Simulation summary

PBEsol on r2SCAN+rVV10 geometries run on free-standing (011) slab of polar orthorhombic (Pca21) HfO2 with 8 cation layers, polar axis [001], H2O-covered surfaces (2 H2O/37 Å² each) (remark: not checked against measurements; includes the effect of the field from its faces' net charge) finished: slab energy in excess of the bulk crystal and free H2O at 0 K, divided by the total area of both surfaces = 0.329 J/m^2, E_rel w.r.t. monoclinic P21/c bulk and H2O(g) at 0 K = 155.2 meV per cation
rev-vdW-DF2//r2SCAN+rVV10 run on methylated amorphous SiO2 as a model for SiOCH, with 2.8 Si–CH3 nm⁻² and 1.4 OH nm⁻², reaction O-H* + MoO2Br2 → O-MoOBr2(OH)*, 1.45 nm² supercell (remark: r2SCAN+rVV10 missed its lab check on barriers; one patch of a glass that a learned potential made; the slab may have a lower form) finished: activation energy from the adsorbed state = 1.05 eV, TS energy relative to separated reactants = 0.43 eV
optB88-vdW//rev-vdW-DF2 run on adsorbed Al(CH2CHCH2)(N(CH3)2) on NiAl(110) with Al/Ni termination (remark: the same calculation in rev-vdW-DF2 missed its lab check) finished: E_f (vs. Al(s), CH4(g), NH3(g), H2(g)) = 2.70 eV
r2SCAN run on amorphous mixed oxide of indium, gallium and zinc in the atomic proportions 1:1:4, Ga atom (bonded to 5 O; 2.98 Å from the defect) at interstitial H (charge -1; as a hydroxyl; nearest metals Zn at 2.5 Å, In at 2.5 Å, Zn at 2.6 Å, Zn at 2.6 Å and In at 2.7 Å) (remark: not checked against measurements; a learned potential made the glass; it may ionize in a larger cell; metals trap two of the electrons, and in HSE06 such forms are almost never as stable as charge +1; includes a lasting rearrangement of the glass; without the cell's charged background, about 0.2 eV higher per unit of positive charge; with the core hole its sign may differ) finished: initial-state contribution to the Ga 1s binding energy shift from the average over Ga atoms in the defect-free film = 0.21 eV, defect-induced initial-state shift in the Ga 1s binding energy of the same atom = 0.08 eV